| Crystal | Space group | Method | Remark | Mixing energy relative to TiSnTe4 and ZrSnTe4 in the Cmc21 structure [meV atom⁻¹] |
|---|---|---|---|---|
| ZrTiSn2Te8 | No. 8 | DFT-HSE06 | doubtful: it includes the strain energy of another functional's geometry | 1.607 |